Calculated properties

* orthorhombic hafnium oxide (HfO2) (Pca21, no. 29), Ta(Hf), total magnetization (μB): 1 for q = 0, 2 for q = -1: r2SCAN (remark: such barriers missed their lab check, and real ones can be far lower) classical barrier for electron capture at charge state 0 (configuration-coordinate diagram) 0.00 eV, Marcus barrier for electron capture in charge state 0 0.00 eV